formula	symmetry	theory	remark	mixing energy relative to HfTi₃O₈ and ZrTi₃O₈ in the Immm structure [meV atom⁻¹]
HfZrTi6O16	Pmmm	HSEsol	doubtful: it includes the strain energy of another functional's geometry	0.166